crystal, case, functional, remark, result
the reaction Ir(EtCp)(cod)* → Ir(cyclo[CCH2CH2CHCHCH2CH2CH])(EtCp)* + H* on Ir(111) precovered with 1.2 (EtCp) per nm², "1.61 nm² cell, cod: 1,5-cyclooctadiene", harmonic transition-state theory on RPBE//rev-vdW-DF2, "any barrier to entering the layer is left out; may be too fast, as any rise to the separated fragments isn't counted", "log₁₀ of the reaction probability per gas-surface collision at 300 °C, without blocking by the layer -20.7"
the reaction HCOOH* → CHOH* + O* on Ru(0001) precovered with 1.9 (EtCp) per nm², 1.59 nm² cell, harmonic transition-state theory on RPBE//rev-vdW-DF2, any barrier to entering the layer is left out, "log₁₀ of the reaction probability per gas-surface collision at 300 °C, without blocking by the layer -16.2"
HCOOH* → HCOO* + H* on Mo(110) already carrying 6.2 × 10¹⁴ O adatoms/cm², periodic surface cell of 1.12 square nanometres, harmonic transition-state theory on optB88-vdW//rev-vdW-DF2, "the same calculation in rev-vdW-DF2 missed its lab check on clean surfaces' barriers; the barrier may be too high, as the path starts above the reactants' lowest state; any barrier to entering the layer is left out", "log₁₀ of the reaction probability per gas-surface collision at 300 °C, without blocking by the layer 0.0"
reaction Al(acac)I2* → AlI2* + acac* on Al-terminated θ-CuAl2(001), acac: acetylacetonate, harmonic transition-state theory on rev-vdW-DF2, this method missed its lab check on barriers; DFT didn't follow the whole path, log10 of the reactive sticking coefficient at 300 °C 0.0
reaction Rh(acac)(CO)2* → Rh(acac)(CO)* + CO* on Rh(111) precovered with 23.5 B per nm², "1.57 nm² cell, acac: acetylacetonate", harmonic transition-state theory on optB88-vdW//rev-vdW-DF2, "the same calculation in rev-vdW-DF2 missed its lab check on clean surfaces' barriers; the layer has a lower arrangement that the search missed; the surface itself rearranges; the search may have missed a lower arrangement of the layer; only an estimate, as no saddle converged; may be too fast, as any rise to the separated fragments isn't counted", log10 of the reactive sticking coefficient at 300 °C 0.0